Simulation summary

Calculations on KAlRu2O6 (space group Imm2) (+1% biaxial strain in the (001) plane, other dimensions held) with PBEsol yield an energy relative to the unstrained cell of 2.500 meV/atom and a mean in-plane stress, positive in tension of 4.114 GPa.

With LAK, we obtain for Pb₂MoO₅ (space group C2/m) (+1% [010] uniaxial strain) a hole mass (harmonic mean over directions) of 2.119 m_e.

Calculations on Hg₃S₂Se (space group P-3m1) with MS2 (remark: doubtful) yield a density of states within about 0.2 eV of the Fermi level of 0.421 states/eV per atom.

With MACE-MPA-0 (machine-learned potential), we obtain for Ta3Re7 (space group P3m1) (remark: without LO-TO splitting) a highest zone-center phonon of 159 cm-1.

Calculations on Na₂KScF₆ (space group Fm-3m) with r2SCAN yield a calculated smallest direct gap of 6.024 eV.

Calculations on BaLaTi2O6 (space group Fm-3m) with SevenNet-0 (machine-learned potential) yield a lowest optical phonon at the zone centre (negative if imaginary) of -147.9 cm⁻¹.

Calculations on TaNb₂ReS₈ (space group P2/m) with optB88-vdW yield a volume of 19.5 Å³/atom.

Calculations on SrCaFeTaO₆ (space group F-43m) with PBEsol yield a density of states within about 0.2 eV of the Fermi level of 0.285 states/eV per atom, a spin polarisation near the Fermi level of 5.50 % and a largest spin moment on one atom of 3.687 μB.

With PBE, we obtain for Cu₈SbAs₃ (space group Amm2) (biaxially strained by +0.5% in the (010) plane) a density of states within about 0.4 eV of the Fermi level of 0.332 states/eV per atom, an energy relative to the unstrained cell of 0.351 meV/atom and a mean in-plane stress, positive in tension of 0.740 GPa.

With r2SCAN, we obtain for ZrTaC2 (space group P4/mmm) a lattice constant a of 3.241 Å, a lattice constant c of 4.571 Å, a density of 10.25 g/cm³ and a mean distance to the nearest neighbour of 2.285 Å.

Calculations on Pr₂AuO₄ (space group I4/mmm) with SCAN yield a density of states within about 0.2 eV of the Fermi level of 0.173 states/eV per atom, a spin polarisation near the Fermi level of 68.07 % and a largest spin moment on one atom of 1.853 μB.

With LDA, we obtain for Ag3Au3Sn2 (space group P-6m2) a density of states within about 0.2 eV of the Fermi level of 0.287 states/eV per atom.

Calculations on MnFe₂Ni₉ (space group P-3m1) (biaxially strained by +0.75% in the (0001) plane) with r2SCAN yield a magnetic moment of 1.34 μB/atom.

Calculations on WMoCSi (space group Pmm2) (+1% equibiaxial strain in (100), other strain components zero) with PBE yield a density of states within about 0.2 eV of the Fermi level of 0.497 states/eV per atom, a mean Fermi velocity of 3.638 10⁵ m/s, an energy relative to the unstrained cell of 3.243 meV/atom and a mean in-plane stress, positive in tension of 4.590 GPa.

With MACE-MPA-0 (machine-learned potential), we obtain for Nb4AsP3 (space group C2) a volume of 16.0 Å³/atom.

With PBE, we obtain for NaTl (space group I4₁/amd) a density of states within about 0.4 eV of the Fermi level of 0.389 states/eV per atom.